- tetragonal ZnCaSr (P4/nmm, tetragonal): DFT-HSE06 atomic volume 36 Å³ per atom
- Mg2ScPd3 (P4/mmm): PET-OMAD-S (machine-learned potential) atomic volume 16 Å³ per atom